DFT results

1. Ir3Ge (I4/mcm): DFT (PBEsol) bulk modulus 314 GPa
2. Na3IF2 (P-3m1): DFT (LDA) bulk modulus 35 GPa
3. Cd2Ag2Sr3P4 (P-3m1): DFT (r2SCAN) bulk modulus 61 GPa
4. AgTaW2Mo4 (P4/mmm): PET-MAD-S 1.6 (machine-learned potential) bulk modulus 208 GPa
5. TiZnY2O6 (R-3): DFT (PBEsol) bulk modulus 128 GPa
6. Rh4SiP (R-3m): PET-OMat-S (machine-learned potential) bulk modulus 218 GPa
7. CuLa2CaSr (P4/mmm): MACE-MPA-0 (machine-learned potential) bulk modulus 27 GPa
8. Rb5Cs3S4 (Pm): DFT (PBEsol) bulk modulus 15 GPa
9. MoSrSe4 (I41/a): PET-MAD-S 1.6+D3(BJ) (machine-learned potential) bulk modulus 36 GPa
10. Ga3PAsSb (Cm): DFT (PBEsol) bulk modulus 65 GPa
11. HgSr3F8 (Pm-3m): DFT (r2SCAN) bulk modulus 82 GPa
12. Ni8B3C (P422): SevenNet-l3i5 (machine-learned potential) bulk modulus 255 GPa
13. TlYSTe (R3m): DFT (PBEsol) bulk modulus 36 GPa
14. RuTiLiAs (F-43m): optPBE-vdW bulk modulus 145 GPa
15. MgIrRhAl (F-43m): hybrid DFT (HSE06) bulk modulus 193 GPa
16. ZnCu2Cl4 (P-42m): DFT (PBEsol) bulk modulus 30 GPa